Calculated properties

monoclinic HfO2 (P21/c), La on Hf's site, charge +1, spin 1, about C1 symmetry
functional: PBEsol on HSE06 geometries
remark: a lower, rearranged state exists
net unpaired spin on all hafnium atoms combined: -0.04 electrons
net unpaired spin on all lanthanum atoms combined: 0.05 electrons
net unpaired spin on all oxygen atoms combined: 2.00 electrons